Calculated properties

crystal	symmetry	method	result	experiment
hcp Co	P6<sub>3</sub>/mmc, No. 194	r²SCAN	theoretical density 9.21 g/cm^3; signed distance to the hull of all other phases (positive above) 34 meV atom⁻¹; cohesive energy E<sub>c</sub> 4.70 eV/atom; density of states at the Fermi level 0.79 per eV per atom	density = 8.9 g/cm³ (hexagonal, 298 K), cohesive energy = 105 kcal/mol (298 K)
AgCoS<sub>2</sub>	R3m, No. 160	r2SCAN+rVV10	theoretical density 5.93 g/cm^3; signed distance to the hull of all other phases (positive above) 36 meV atom⁻¹; cohesive energy E<sub>c</sub> 3.95 eV/atom	-
ThIn	Pbcm	r²SCAN	theoretical density 9.76 g/cm^3; signed distance to the hull of all other phases (positive above) -17 meV atom⁻¹; cohesive energy E<sub>c</sub> 4.59 eV/atom; density of states at the Fermi level 0.82 per eV per atom	-
Li2BaSi2	I4/mmm	r²SCAN	theoretical density 3.08 g/cm^3; signed distance to the hull of all other phases (positive above) 78 meV atom⁻¹; cohesive energy E<sub>c</sub> 3.25 eV/atom; density of states at the Fermi level 0.51 per eV per atom	-